Calculated properties

Compound  Symmetry  Case  Functional  Remark  Calculated energy gap [eV]
(010)-oriented Ga<sub>3</sub>NPSb surface  Cm, monoclinic  5.6 Å film  DFT-PBEsol  -  0.52
Sr2CaIr  Pnma  -  DFT-r2SCAN  -  0.00
(010)-oriented FeSeS surface  P2<sub>1</sub>/c, monoclinic  8.3 Å film  DFT-HSE06  doubtful: the k-points may have missed a band edge, or a crossing of bands  1.54
(110)-oriented Sc<sub>2</sub>PdAg surface  Fm-3m, cubic  9.4 Å film  DFT-HSE06  -  0.00